- rhombohedral InMnPCl (space group R3m), two-dimensional (2D) nanosheet, number of layers: 2: rev-vdW-DF2 cleavage energy 0.39 J/m²
- rhombohedral carbon (C) (space group R-3m), two-dimensional (2D) nanosheet, number of layers: 5: rev-vdW-DF2 cleavage energy 0.34 J/m²
- monoclinic titanium tin selenide (TiSnSe4) (space group P2/m), two-dimensional (2D) nanosheet, number of layers: 2: LDA cleavage energy 0.23 J/m²
- MgSn3O4 (space group I4mm), sheet, 2 layers: PBEsol+D3 cleavage energy 0.69 J/m²
- Sb4SSe2Te3 (space group Cm), sheet, 2 layers: PET-MAD-S 1.6+D3(BJ) (machine-learned potential) cleavage energy 0.33 J/m²
- VCrP2Se8 (space group C2), sheet, 2 layers: rVV10 cleavage energy 0.37 J/m²
- SnSSe (space group C2/m), sheet, 3 layers: PBE+D3(BJ) cleavage energy 0.35 J/m²
- rhombohedral ScSbSe2Te (space group R3m), two-dimensional (2D) nanosheet, number of layers: 2: PBE+D3(BJ) cleavage energy 0.56 J/m²
- monoclinic molybdenum tungsten telluride (MoWTe4) (space group C2/m), two-dimensional (2D) nanosheet, number of layers: 4: rVV10 cleavage energy 0.47 J/m²
- MgZnCl4 (space group C2/m), sheet, 4 layers: PBE+D3(BJ) cleavage energy 0.21 J/m²
- tetradymite-type Bi2Se2Te, two-dimensional (2D) nanosheet, number of layers: 2: r²SCAN+D3(BJ) cleavage energy 0.33 J/m²
- hexagonal VSSe (space group P6_3mc), two-dimensional (2D) nanosheet, number of layers: 2: PBE+D3(BJ) cleavage energy 0.60 J/m²
- 1T-tin diselenide, two-dimensional (2D) nanosheet, number of layers: 3: PBEsol+D3 cleavage energy 0.39 J/m²
- monoclinic zinc tungstate (ZnWO4) (space group C2/c), two-dimensional (2D) nanosheet, number of layers: 2: LDA cleavage energy 0.44 J/m²
- trigonal platinum disulfide (PtS2) (space group P-3m1), two-dimensional (2D) nanosheet, number of layers: 4: PBE+D3(BJ) cleavage energy 0.61 J/m²
- monoclinic WMoAs2I2 (space group Pm), two-dimensional (2D) nanosheet, layer count 1: PBE+D3(BJ) cleavage energy 0.59 J/m²